Simulation summary

Calculations on the band of the O-H stretch of hydrogen-bonded OH bonded to Si (2 modes per cell) at the reacting site after the step Hf-O-H* + SiH(NMe2)3 → Hf-O-SiH(NMe2)2* + HNMe2 (earlier: HfCl4 binds at O-H and loses Cl as HCl, then H2O replaces the grafted group's Cl with OH, releasing HCl (three times)) on α-cristobalite SiO2(101) with 4.9 single silanols per nm² (1.6 nm² cell) with r2SCAN+rVV10 (remark: such values missed their lab check in r2SCAN+rVV10; the product may have lower forms) yield a harmonic wavenumber of the band's lowest mode of 3190 cm-1, a harmonic wavenumber of the band's highest mode of 3211 cm-1, a harmonic wavenumber (as seen by a field normal to the surface) of 3211 cm-1 and a harmonic wavenumber (as seen by a field parallel to the surface) of 3190 cm-1.